DFT results

WSeS (tungsten sulfoselenide) [C2/m] | BEEF-vdW (remark: doubtful: it includes the strain energy of another functional's geometry) | energy relative to the C2/m order with 65% unlike pairs: 11.64 meV/atom